Computed values

Compound  Space group  Theory  Remark  Result
SrFe2OS2  Pmmn  r²SCAN  -  elastic tensor component C44 28.5 GPa; elastic tensor component C55 35.7 GPa; elastic tensor component C66 31.6 GPa
CaGe₂F₆  #15  r²SCAN  -  elastic tensor component C44 2.4 GPa; elastic tensor component C55 4.8 GPa; elastic tensor component C66 7.9 GPa; elastic tensor component C15 1.2 GPa; elastic tensor component C25 -1.4 GPa; elastic tensor component C35 4.7 GPa
Zn₂As₂O₇ (zinc pyroarsenate)  #15  r²SCAN  -  elastic tensor component C44 51.3 GPa; elastic tensor component C55 45.1 GPa; elastic tensor component C66 29.6 GPa; elastic tensor component C15 17.5 GPa; elastic tensor component C25 13.1 GPa; elastic tensor component C35 25.2 GPa
RbLaSi(CN₂)₄  #82  r²SCAN  elastically unstable  elastic tensor component C11 29.5 GPa; elastic tensor component C12 22.4 GPa; elastic tensor component C13 1.9 GPa; elastic tensor component C33 69.4 GPa; elastic tensor component C44 12.8 GPa; elastic tensor component C66 42.1 GPa